Calculated properties

Ti4CN [#119] by GGA-PBEsol -> unit-cell parameter a 4.157 Å, c lattice constant 8.803 Å, density ρ 4.748 g cm⁻³, average nearest-neighbor distance 2.056 Å, minimum interatomic distance 2.045 Å
Ge3Si5 [#38] by r²SCAN -> unit-cell parameter a 3.904 Å, lattice constant b 7.803 Å, c lattice constant 11.02 Å
Ti3Nb2C2N3 [#44] by r²SCAN -> unit-cell parameter a 3.071 Å, lattice constant b 4.341 Å, c lattice constant 15.42 Å, density ρ 6.388 g cm⁻³, average nearest-neighbor distance 2.154 Å, average bond length from Ti to its 6 closest atoms 2.168 Å
TaNbP2 [Imm2], under -2% of biaxial strain in the (001) plane ({001} on the underlying tetragonal axes) by GGA-PBE -> unit-cell parameter a 3.265 Å, lattice constant b 3.280 Å, c lattice constant 11.66 Å